Computed values

ilmenite-type LiNbO3 by DFT-PBEsol => heat of formation -2.65 eV/atom [expt.: LiNbO3 (hexagonal, R3c): formation enthalpy = -1365.2 kJ/mol (298 K)]